First-principles data

elemental ruthenium (Ru) [P6₃/mmc, no. 194], ordered substitutional alloy with Cd occupying 1/16 of the Ru sites, P6̄m2 Ru₁₅Cd cell, zero net charge, [0001] tensile loading, transverse and shear stresses relaxed | r²SCAN (remark: run without spin, though a magnetic state lies lower at the highest stress) | distance between the Ru-Ru neighbours that the load stretches most (at 12.5% tensile strain) 3.053 Å | distance between the Ru-Ru neighbours that the load stretches most (at 15% tensile strain) 3.139 Å | distance between the Ru-Ru neighbours that the load stretches most (at 17.5% tensile strain) 3.222 Å
cubic ruthenium monosilicide (RuSi) [Pm3̄m, no. 221], sheared along [11̄0] on (110), cell otherwise free to relax | r²SCAN | distance between the Ru-Ru neighbours that the load stretches most (at 0% shear strain) 2.913 Å | distance between the Ru-Ru neighbours that the load stretches most (at 1.4% shear strain) 2.934 Å | distance between the Ru-Ru neighbours that the load stretches most (at 3.5% shear strain) 2.966 Å | distance between the Ru-Ru neighbours that the load stretches most (at 7% shear strain) 3.023 Å | distance between the Ru-Ru neighbours that the load stretches most (at 10.5% shear strain) 3.085 Å